Simulation summary

Formula	Symmetry	Case	Method	Remark	Result
Al2Ga	I4/mmm	-	PET-OMAD-S (machine-learned potential)	-	lowest q = 0 optical phonon frequency ν_opt (minus sign if imaginary) 82.00 1/cm
cubic perovskite barium ruthenate	-	under 8 GPa pressure	optB86b-vdW	-	electronic DOS in a window of about ±0.2 eV centered on the Fermi energy 0.693 states/eV per atom; spin polarization near the Fermi level 0.77 %; highest spin magnetic moment among all atomic sites 0.706 Bohr magnetons
HgSbSe2	P3m1	-	AM05	-	average volume per atom 32.2 Å3/atom
Co3MnP4O16	Pm	-	PBE+U	-	highest spin magnetic moment among all atomic sites 3.860 Bohr magnetons
WNb2HfN4	Pmm2	-	DFT (PBEsol)	-	average volume per atom 10.5 Å3/atom
dicalcium ruthenate	Cmce	-1% biaxial strain parallel to (001)	r2SCAN meta-GGA	-	a-axis lattice constant 12.39 Å; b 5.235 Å; unit-cell edge length c 5.352 Å; crystal density 4.692 g/cm3; average nearest-neighbor distance ⟨dNN⟩ 2.058 Å; minimum first-shell coordination distance d_min of O 1.933 Å
GaInAlN3	I4mm	-	DFT (PBE)	-	average volume per atom 11.2 Å3/atom
In4Cl3Br	P4/mmm	-	LDA (VWN)	-	theoretical direct band gap 0.743 eV
MoW3Se8	Imm2	-1.6% biaxial strain parallel to (010)	GFN1-xTB (tight binding)	-	average volume per atom 18.5 Å3/atom
rock-salt tin antimonide	-	-	DFT (PBE)	-	electronic DOS in a window of about ±0.2 eV centered on the Fermi energy 0.468 states/eV per atom; average electron speed at the Fermi level 13.13 10⁵ m/s; Hill shear modulus 23.61 GPa; Hill-averaged Young's modulus 61.43 GPa; elastic tensor component C11 118.8 GPa; elastic tensor component C12 17.74 GPa
ZnPbSSe	R3m	in the unit cell of PbSnSSe	WC	-	theoretical direct band gap 0.668 eV
WSTe	P3m1	-	PBE+D3(BJ)	-	crystal density 9.256 g/cm3; average nearest-neighbor distance ⟨dNN⟩ 2.547 Å; a-axis lattice constant 3.316 Å; unit-cell edge length c 25.88 Å; avg. NN distance at the W site (6 neighbors) 2.572 Å
Ga2InBiO6	R3	sheared by +2.4% between the [1-100] and [0001] axes	DFT (PBE)	-	conduction-band effective mass 0.63 m_0
MoW3S8	Pmm2	-2.4% biaxial strain parallel to (010)	CHGNet 0.3.0+D3(BJ) (machine-learned potential)	-	average volume per atom 17.3 Å3/atom
Ba6SiGeO10	I-42m	+1% biaxial strain parallel to (110)	r2SCAN meta-GGA	doubtful	conduction-band effective mass 0.55 m_0
Al3As2Sb	I-4m2	-	r2SCAN+D3(BJ)	doubtful	conduction-band effective mass 0.34 m_0